- BRuW (Pnma), 99Ru Mössbauer spectroscopy: r²SCAN Ru Mössbauer shift δ (w.r.t. Ru metal) -0.07 mm/s, quadrupole coupling eQV_zz at the Ru site -0.53 mm/s, ruthenium electric field gradient (V_zz) -6.85 ×10²¹ V/m², asymmetry parameter of the electric field gradient at Ru 0.21
- La2Ru2Ge2B (C2/m), 99Ru Mössbauer spectrum: r²SCAN Ru Mössbauer shift δ (w.r.t. Ru metal) -0.19 mm/s, quadrupole coupling eQV_zz at the Ru site 0.19 mm/s, ruthenium electric field gradient (V_zz) 2.44 ×10²¹ V/m², asymmetry parameter of the electric field gradient at Ru 0.52
- full-Heusler CrRu2Si, 99Ru Mössbauer spectroscopy: r²SCAN Ru Mössbauer shift δ (w.r.t. Ru metal) -0.32 mm/s, quadrupole coupling eQV_zz at the Ru site -0.01 mm/s, ruthenium electric field gradient (V_zz) -0.161 ×10²¹ V/m², asymmetry parameter of the electric field gradient at Ru 0.26
- BrCl2Ru (Ama2), 99Ru Mössbauer spectroscopy: r²SCAN+rVV10 Ru Mössbauer shift δ (w.r.t. Ru metal) -0.65 mm/s, quadrupole coupling eQV_zz at the Ru site 0.77 mm/s, ruthenium electric field gradient (V_zz) 9.94 ×10²¹ V/m², asymmetry parameter of the electric field gradient at Ru 0.03
- La2RuSn2 (C2/m), 99Ru Mössbauer spectroscopy: r²SCAN Ru Mössbauer shift δ (w.r.t. Ru metal) -0.56 mm/s, quadrupole coupling eQV_zz at the Ru site -0.37 mm/s, ruthenium electric field gradient (V_zz) -4.79 ×10²¹ V/m², asymmetry parameter of the electric field gradient at Ru 0.68
- Nb12RuAl3 (Pmmm), 99Ru Mössbauer spectrum: r²SCAN Ru Mössbauer shift δ (w.r.t. Ru metal) 0.17 mm/s, quadrupole coupling eQV_zz at the Ru site 0.05 mm/s, ruthenium electric field gradient (V_zz) 0.67 ×10²¹ V/m², asymmetry parameter of the electric field gradient at Ru 0.95
- Sc3RuGa2 (P4/mmm), 99Ru Mössbauer spectrum: r²SCAN Ru Mössbauer shift δ (w.r.t. Ru metal) -0.09 mm/s, quadrupole coupling eQV_zz at the Ru site 0.32 mm/s, ruthenium electric field gradient (V_zz) 4.14 ×10²¹ V/m², asymmetry parameter of the electric field gradient at Ru 0.00
- MnRuV6 (Amm2), 99Ru Mössbauer spectroscopy: r²SCAN Ru Mössbauer shift δ (w.r.t. Ru metal) 0.30 mm/s, quadrupole coupling eQV_zz at the Ru site -0.17 mm/s, ruthenium electric field gradient (V_zz) -2.23 ×10²¹ V/m², asymmetry parameter of the electric field gradient at Ru 0.18
- In2RuSc6 (P-62m), 99Ru Mössbauer spectroscopy: r²SCAN Ru Mössbauer shift δ (w.r.t. Ru metal) 0.23 mm/s, quadrupole coupling eQV_zz at the Ru site 0.87 mm/s, ruthenium electric field gradient (V_zz) 11.2 ×10²¹ V/m², asymmetry parameter of the electric field gradient at Ru 0.00
- Ga3MoRu4 (I4/mmm), 99Ru Mössbauer spectroscopy: r²SCAN Ru Mössbauer shift δ (w.r.t. Ru metal) -0.47 mm/s, quadrupole coupling eQV_zz at the Ru site 0.19 mm/s, ruthenium electric field gradient (V_zz) 2.43 ×10²¹ V/m², asymmetry parameter of the electric field gradient at Ru 0.73
- RuOsSb4 (P2/m), 99Ru Mössbauer spectrum: r²SCAN Ru Mössbauer shift δ (w.r.t. Ru metal) -0.58 mm/s, quadrupole coupling eQV_zz at the Ru site 1.14 mm/s, ruthenium electric field gradient (V_zz) 14.7 ×10²¹ V/m², asymmetry parameter of the electric field gradient at Ru 0.79
- AlRhRuSi (F-43m), 99Ru Mössbauer spectroscopy: r²SCAN Ru Mössbauer shift δ (w.r.t. Ru metal) -0.50 mm/s, quadrupole coupling eQV_zz at the Ru site 0.00 mm/s
- URuH5 (Immm), 99Ru Mössbauer spectrum: r²SCAN Ru Mössbauer shift δ (w.r.t. Ru metal) -0.11 mm/s, quadrupole coupling eQV_zz at the Ru site 1.36 mm/s, ruthenium electric field gradient (V_zz) 17.5 ×10²¹ V/m², asymmetry parameter of the electric field gradient at Ru 0.16
- RuScZn (Imma), 99Ru Mössbauer spectroscopy: r²SCAN Ru Mössbauer shift δ (w.r.t. Ru metal) -0.08 mm/s, quadrupole coupling eQV_zz at the Ru site -0.50 mm/s, ruthenium electric field gradient (V_zz) -6.49 ×10²¹ V/m², asymmetry parameter of the electric field gradient at Ru 0.10
- LaNiRuSi2 (I-4m2), 99Ru Mössbauer spectroscopy: r²SCAN Ru Mössbauer shift δ (w.r.t. Ru metal) -0.24 mm/s, quadrupole coupling eQV_zz at the Ru site -0.43 mm/s, ruthenium electric field gradient (V_zz) -5.55 ×10²¹ V/m², asymmetry parameter of the electric field gradient at Ru 0.00
- Ga3IrRu2Zr3 (P-62m), 99Ru Mössbauer spectroscopy: r²SCAN Ru Mössbauer shift δ (w.r.t. Ru metal) 0.01 mm/s, quadrupole coupling eQV_zz at the Ru site 0.79 mm/s, ruthenium electric field gradient (V_zz) 10.2 ×10²¹ V/m², asymmetry parameter of the electric field gradient at Ru 0.00
- HfRuP (Pnma), 99Ru Mössbauer spectrum: r²SCAN Ru Mössbauer shift δ (w.r.t. Ru metal) -0.39 mm/s, quadrupole coupling eQV_zz at the Ru site 0.34 mm/s, ruthenium electric field gradient (V_zz) 4.34 ×10²¹ V/m², asymmetry parameter of the electric field gradient at Ru 0.09
- RhRuZr2 (P4/mmm), 99Ru Mössbauer spectroscopy: r²SCAN Ru Mössbauer shift δ (w.r.t. Ru metal) -0.01 mm/s, quadrupole coupling eQV_zz at the Ru site -0.16 mm/s, ruthenium electric field gradient (V_zz) -2.01 ×10²¹ V/m², asymmetry parameter of the electric field gradient at Ru 0.00
- Cr3RuZr2 (Cmcm), 99Ru Mössbauer spectroscopy: r²SCAN Ru Mössbauer shift δ (w.r.t. Ru metal) 0.17 mm/s, quadrupole coupling eQV_zz at the Ru site 0.47 mm/s, ruthenium electric field gradient (V_zz) 6.12 ×10²¹ V/m², asymmetry parameter of the electric field gradient at Ru 0.57
- Br6KLiRu (P312), 99Ru Mössbauer spectroscopy: r²SCAN+rVV10 Ru Mössbauer shift δ (w.r.t. Ru metal) -0.49 mm/s, quadrupole coupling eQV_zz at the Ru site 1.54 mm/s, ruthenium electric field gradient (V_zz) 19.9 ×10²¹ V/m², asymmetry parameter of the electric field gradient at Ru 0.11
- LuRu (Pm-3m), 99Ru Mössbauer spectroscopy: r²SCAN Ru Mössbauer shift δ (w.r.t. Ru metal) -0.21 mm/s, quadrupole coupling eQV_zz at the Ru site 0.00 mm/s
- Ca2La3Ru (Immm), 99Ru Mössbauer spectroscopy: r²SCAN Ru Mössbauer shift δ (w.r.t. Ru metal) 0.36 mm/s, quadrupole coupling eQV_zz at the Ru site 0.10 mm/s, ruthenium electric field gradient (V_zz) 1.31 ×10²¹ V/m², asymmetry parameter of the electric field gradient at Ru 0.00
- Ca2Rh3RuSi4 (P-4m2), 99Ru Mössbauer spectroscopy: r²SCAN Ru Mössbauer shift δ (w.r.t. Ru metal) -0.32 mm/s, quadrupole coupling eQV_zz at the Ru site 0.34 mm/s, ruthenium electric field gradient (V_zz) 4.36 ×10²¹ V/m², asymmetry parameter of the electric field gradient at Ru 0.00
- HfRu2Sc2 (Cmmm), 99Ru Mössbauer spectroscopy: r²SCAN Ru Mössbauer shift δ (w.r.t. Ru metal) 0.00 mm/s, quadrupole coupling eQV_zz at the Ru site 0.34 mm/s, ruthenium electric field gradient (V_zz) 4.37 ×10²¹ V/m², asymmetry parameter of the electric field gradient at Ru 0.34